Formula  Symmetry  Method  Remark  ΔH_mix relative to Bi2Sb2STe5 (C2/m) and Bi2Sb2SSe5 (C2/m) [meV/atom]
monoclinic ordered BiSbS0.5Te2Se0.5  Cm  r2SCAN  doubtful: it includes the strain energy of another functional's geometry  2.304
monoclinic ordered BiSbS0.5Te0.5Se2  Cm  LDA  doubtful: it includes the strain energy of another functional's geometry  3.267